Calculated properties

When ordered Cd0.5Zn0.5Te in #115 is calculated with PET-OMAD-S (machine-learned potential), the bulk modulus is 43 GPa. When Ti (P63/mmc) is measured, the bulk modulus is 108 GPa (polycrystal, annealed, commercial purity). We ran PBEsol on hexagonal close-packed titanium and found that its bulk modulus is 119 GPa. We ran PET-OMAD-S (machine-learned potential) on ordered Sr0.25Ca0.75S in #221 and found that its bulk modulus is 57 GPa. We ran r2SCAN on Mo2TaN3 in #189 and found that its bulk modulus is 362 GPa.